Computed values

| formula | case | functional | remark | distance from the attacked Zn to the leaving O [Å] | distance from the attacked Zn to the molecule's attacking H [Å] | distance from the molecule's attacking H to the transferred H [Å] | distance from the leaving O to the transferred H [Å] |
|---|---|---|---|---|---|---|---|
| a-InGaZnO$_{4}$ | reaction Zn-O + H2 → Zn-H + H-O of one molecule with one Zn-O bond, at one 1.97 Å bond picked for a low transition state, with the attacked Zn bonded to 4 O, and the leaving O to 2 Zn and 2 In at angles of 84°, 113° and 166° to the bond, in the product | r2SCAN+rVV10 | a learned potential made the glass; other bonds change too; reducing the cations instead may be far more favourable | 3.00 | 1.65 | 2.20 | 0.99 |